DFT results

formula	space group	functional	calculated band gap E$_g$ [eV]
Rb2PuBr6	P4/mnc	HSE06	2.19
monoclinic HfSbS$_4$	C2/m, No. 12	r2SCAN+rVV10	0.00
rhombohedral BaPdAu$_2$	R$\bar{3}$m, No. 166	HSE06	0.00
monoclinic RbZrCl$_5$	C2/c, No. 15	HSE06	4.17
orthorhombic Mg$_2$GaO$_2$(BO$_3$)	Pbam, No. 55	r²SCAN	5.06
tetragonal BaPd$_2$As	I4$_1$/amd, No. 141	r2SCAN+rVV10	0.00
monoclinic Na$_2$LiSc$_3$Se$_6$	C2/m, No. 12	HSE06	2.16
monoclinic CsAgTc$_2$O$_8$	C2/m, No. 12	HSE06	3.35
monoclinic RbAg(SO$_4$)$_2$	C2/m, No. 12	HSE06	1.71
PbInAlCl6	P312	HSE06	3.98
triclinic C$_{13}$H$_{10}$BrN$_3$O$_2$	P$\bar{1}$, No. 2	HSE06	3.87
VMoAs2	Pmc21	r²SCAN	0.00
monoclinic Sb$_2$AsSe$_2$	C2/m, No. 12	HSE06	0.32
alpha-Hf$_2$O(PO$_4$)$_2$	-	GW (G₀W₀@r2SCAN)	8.07
orthorhombic Bi$_2$OSe$_2$	Ibam, No. 72	HSE06	1.66
monoclinic RbLiNpCl$_5$	C2/c, No. 15	HSE06	3.86
orthorhombic ordered Cs$_{0.5}$Na$_{0.5}$C	Pbcm, No. 57	HSE06	4.55
rhombohedral Ba$_2$CaZn$_3$F$_{12}$	R$\bar{3}$m, No. 166	HSE06	6.80
rhombohedral LaCu$_3$S$_3$	R$\bar{3}$, No. 148	HSE06	2.01
monoclinic C$_6$H$_5$ClN$_6$	Pc, No. 7	r2SCAN+rVV10	3.25
orthorhombic V$_3$Ru$_3$Ir$_2$	Pmmm, No. 47	r²SCAN	0.00
C₃H₉AlCl₃P	No. 11	r2SCAN+rVV10	5.96
monoclinic HfTiN	C2/m, No. 12	r²SCAN	0.00
monoclinic Ba$_6$As$_3$S	P2$_1$/c, No. 14	HSE06	0.00